| Formula | Symmetry | Theory | Interband imaginary permittivity ε″ at 3 eV | Interband imaginary permittivity ε″ at 5 eV |
|---|---|---|---|---|
| Sr2Rh3IrGe4 | P-4m2 | r2SCAN meta-GGA | 14 | 6.4 |